Simulation summary

Compound	Space group	Case	Theory	Remark	Result
copper	#225	unsupported 3.03-nm-thick nanosheet with (110) faces, made, 24 monolayers, 300 K, transport along [1-10], projected onto atomic spheres	r2SCAN meta-GGA	-	relative contribution of atomic layer 1 from the top to the ballistic conductance 4.0 %; relative contribution of atomic layer 2 from the top to the ballistic conductance 4.2 %; relative contribution of atomic layer 3 from the top to the ballistic conductance 4.1 %; relative contribution of atomic layer 4 from the top to the ballistic conductance 4.0 %; relative contribution of atomic layer 5 from the top to the ballistic conductance 4.4 %; relative contribution of atomic layer 6 from the top to the ballistic conductance 4.1 %
NiSi	Pnma	free-standing 1.17 nm thick (010) film, 7 atomic layers, with 3.5 N atoms/nm² adsorbed in an ordered layer on the top face, 300 K, current along [100], by projection on atomic spheres	r2SCAN meta-GGA	-	G_layer/G_total (ballistic, layer 6 from the top, Ni/Si) 15.1 %; G_layer/G_total (ballistic, layer 7 from the top, Ni/Si) 19.9 %
cobalt monosilicide	#198	unsupported 1.75-nm-thick nanosheet with (100) faces, made, film of 32 atomic layers, two mixed Co/Si surfaces cut 1.32 Å above the underlying Co/Si layer, current along the more poorly conducting in-plane <100> direction at 300 K, site-projected using atomic spheres	r2SCAN meta-GGA	magnetic here, unlike the bulk, perhaps spuriously; functionals differ widely on its moments	layer-resolved ballistic conductance fraction (layer 19 from the top, Co plane) 4.9 %; layer-resolved ballistic conductance fraction (layer 20 from the top, Si plane) 0.3 %; layer-resolved ballistic conductance fraction (layer 21 from the top, Si plane) 0.4 %; layer-resolved ballistic conductance fraction (layer 22 from the top, Co plane) 6.4 %; layer-resolved ballistic conductance fraction (layer 23 from the top, Co plane) 8.5 %; layer-resolved ballistic conductance fraction (layer 24 from the top, Si plane) 0.5 %
Ir	Fm-3m	free-standing 3.11 nm thick (111) film, 14 atomic layers, with 7.8 O atoms/nm² adsorbed in an ordered layer on the top face, 300 K, current along [10-1], by projection on atomic spheres	r2SCAN meta-GGA	-	relative contribution of atomic layer 12 from the top to the ballistic conductance 6.4 %; relative contribution of atomic layer 13 from the top to the ballistic conductance 7.9 %; relative contribution of atomic layer 14 from the top to the ballistic conductance 9.2 %